r2SCAN+rVV10 predicts that SrNi2Sb2 (I4/mmm) has a magnetic moment per atom of 0.00 μB per atom.
r2SCAN+rVV10 predicts that Ba2ZnIn3 (Cm) has a magnetic moment per atom of 0.00 μB per atom.
r²SCAN predicts that Pr2Sn3Bi (Amm2) (remark: 4f moments left out) has a magnetic moment per atom of 0.00 μB per atom.
r²SCAN gives LuNi2Si2 (I4/mmm) a magnetic moment per atom of 0.00 μB per atom.
HSE06+D3 gives Sr3Ga2O6 (I4/mmm) a magnetic moment per atom of 0.00 μB per atom.
r2SCAN+rVV10 gives HfSiSe (P4/nmm) a magnetic moment per atom of 0.00 μB per atom.
r²SCAN gives TcSb2 (Pnnm) a magnetic moment per atom of 0.33 μB per atom.
r²SCAN predicts that SrRhPb (C2/m) has a magnetic moment per atom of 0.00 μB per atom.
HSE06 predicts that olivine-type Cd2GeO4 (Pnma) has a magnetic moment per atom of 0.00 μB per atom.
B3LYP gives scheelite-type BaWO4 (I41/a) a magnetic moment per atom of 0.00 μB per atom.
r2SCANh gives Zn8Ti7VN16 (P1) (remark: the magnetic order is undecided) a magnetic moment per atom of 0.03 μB per atom.
r2SCAN+U gives diopside (CaMgSi2O6) (C2/c) a magnetic moment per atom of 0.00 μB per atom.
optB86b-vdW gives CaPbTe2 (P4/mmm) a magnetic moment per atom of 0.00 μB per atom.
r²SCAN predicts that Ti5MoN6 (P-3m1) has a magnetic moment per atom of 0.00 μB per atom.
r²SCAN predicts that KBa (R-3m) has a magnetic moment per atom of 0.00 μB per atom.
r²SCAN gives ordered AgTe0.5S1.5 (Cc) a magnetic moment per atom of 0.00 μB per atom.
r2SCAN+rVV10 gives anti-Th3P4-type Gd4Bi3 a magnetic moment per atom of 4.43 μB per atom.
r2SCAN+U gives MnInO3 (P63cm) (remark: the magnetic order is undecided) a magnetic moment per atom of 0.27 μB per atom.
PBEsol predicts that Ti5Si3C (P63/mcm) has a magnetic moment per atom of 0.00 μB per atom.
r²SCAN predicts that TcCo2Ga4 (R-3m) (remark: the magnetic order is undecided) has a magnetic moment per atom of 0.00 μB per atom.
r²SCAN gives Hf2PdSb3 (P-4m2) a magnetic moment per atom of 0.00 μB per atom.
r2SCAN+rVV10 gives Ga6S7 (P21/m) a magnetic moment per atom of 0.00 μB per atom.
r2SCAN+rVV10 predicts that InAsSe (Pnma) has a magnetic moment per atom of 0.00 μB per atom.
r²SCAN gives Zr6ON5 (C2/m) a magnetic moment per atom of 0.00 μB per atom.